Computed values

PET-MAD-S 1.6 (machine-learned potential) run on Y6PtZn5 (Cmmm) (remark: without LO-TO splitting) finished: top zone-centre optical mode = 175 cm⁻¹
TASK run on Al₄Ba₃ (#71), (100) slab, film 11.4 angstroms in thickness finished: N(E) within ~0.2 eV of EF = 0.833 states/eV per atom
HSE06 run on Al₅As₄N (#8), (010) slab, film 5.8 angstroms in thickness finished: calculated VBM–CBM gap = 1.1 eV
HSE06 run on HgZr (#123) finished: calculated VBM–CBM gap = 0.0 eV
vdW-DF2 run on MnCo4Ni4, (100) film, about 11 Å thick (on the ordered crystal's own axes), with Pd for the outermost Ni finished: net magnetization = 1.3 μB/atom
LDA run on O₉Ti₅ (#2), indium atom occupying a titanium lattice site (site 1 of 6), site fraction 1/10 finished: N(E) within ~0.4 eV of EF = 0.508 states/eV per atom, electron spin polarization in an energy window around EF = 15.73 %, total magnetic moment per cell = 1.592 μ_B, largest on-site spin moment = 0.334 μ_B
PET-OMAD-S (machine-learned potential) run on BCuSe₂ (#12), iodine atom occupying a selenium lattice site (3-fold site), site fraction 1/16 finished: substitution energy = 0.2 eV
r²SCAN run on CdHgS₃Zn (#4), indium atom occupying a mercury lattice site, site fraction 1/6 finished: a = 7.048 Å, lattice parameter b = 6.593 Å, unit-cell parameter c = 7.048 Å, average bond length at the dopant site (4 nearest neighbors) = 2.538 Å, relative change in mean atomic volume = 0.921 %
TASK run on GeMnPt (#187), silver atom occupying a platinum lattice site, site fraction 1/12 (remark: doubtful) finished: total magnetic moment per cell = 49.12 μ_B
PBEsol run on americium trichloride (#176), neutral interstitial oxygen atom, 24-atom simulation cell finished: largest on-site spin moment = 5.815 μ_B
BEEF-vdW run on YbFe4Ge2 (P42/mnm) (remark: doubtful: it includes the strain energy of another functional's geometry) finished: formation energy per atom = -0.2 eV per atom
PBEsol run on mercury diiodide, neutral missing mercury atom in a sheet, 24-atom simulation cell finished: calculated maximum gap around the Fermi energy = 1.497 eV, calculated occupied-unoccupied gap = 1.497 eV
r²SCAN run on CoIrLaO₆ (#149) (remark: doubtful: the average over energy may be far from the value at the Fermi level itself, and can even change the other way) finished: N(E) within ~0.4 eV of EF = 0.350 states/eV per atom
PBEsol run on BNi₄Yb (#191) (remark: doubtful: the cells may be in different spin or electronic states, so their differences needn't come from the stated change) finished: N(E) within ~0.4 eV of EF = 3.156 states/eV per atom
PBEsol run on Ge₂LaMnTi (#119), (100) slab, film 4.1 angstroms in thickness (remark: doubtful) finished: work function = 3.5 eV
HSE06 run on monoclinic indium digermanate, ruthenium atom occupying an indium lattice site, site fraction 1/6 finished: substitution energy = 2.7 eV